Simulation summary

Q: What does HSE06 give for Cu<sub>2</sub>MgSiTeS<sub>3</sub> (Pmn2<sub>1</sub>, orthorhombic)?
A: The formation energy referenced to the Pmn21 phases of MgCu<sub>2</sub>SiS<sub>4</sub> and MgCu<sub>2</sub>SiTe<sub>4</sub> is 46.54 meV per atom.